Simulation summary

r2SCAN predicts that InAl$_4$Sb$_5$ in Imm2, No. 44 (-1.5% (001) biaxial strain) has a strain energy per atom of 3.662 meV/atom and a mean in-plane stress (negative in compression) of -1.305 GPa.